Computed values

* amorphous In-Zn-O with In:Zn = 2:1, O atom (bonded to 3 In and 1 Zn; 3.65 Å from the defect) at an O vacancy holding two H (charge +2; as one H on metal and a hydroxyl; the missing O was bonded to 1 In and 2 Zn; nearest metals Zn at 1.7 Å, In at 2.1 Å, Zn at 2.5 Å, In at 3.4 Å and In at 3.5 Å): r2SCAN (remark: such values missed their lab check; a learned potential made the glass) nuclear quadrupole coupling constant C_Q of ¹⁷O 1.04 MHz, electric field gradient asymmetry parameter 0.72
* amorphous In-Ga-Zn oxide (In:Ga:Zn = 2:1:3), Zn atom (bonded to 4 O at 1.90 to 2.03 Å), defect-free, quenched sample 5: LAK on r2SCAN geometries (remark: such values missed their lab check; a learned potential made the glass) zinc-67 quadrupolar coupling C_Q 12.6 MHz